crystal; system; method; remark; RA_doped − RA_clean [fΩ m²]; RA [fΩ m²]; mean electron reflectivity [%]; Landauer–Büttiker conductance per unit area [×10¹⁵ S/m²]
Ti at the Σ9 (114)[1-10] symmetric tilt grain boundary in bcc W; substituting for W, 2.35 solute atoms per nm²; r2SCAN + Landauer transport; "this method missed its lab check on pure metals' clean boundaries; may not be converged"; -0.040; 1.29; 52.8; 0.4107
Al-doped Σ7 (321)[-111] symmetric tilt grain boundary of fcc Ir; substituting for Ir, 1.21 solute atoms per nm²; LAK + Landauer transport; "the same calculation in r2SCAN missed its lab check on pure metals' clean boundaries; may not be converged"; 0.019; 0.835; 62.2; 0.7448
Si at the Σ5 CSL twist boundary on the (001) plane of fcc Cu; substituting for Cu, 3.13 solute atoms per nm²; r2SCAN + Landauer transport; "this method missed its lab check on pure metals' clean boundaries; the solute changed the boundary's structure; may not be converged"; 0.144; 0.302; 25.0; 0.8294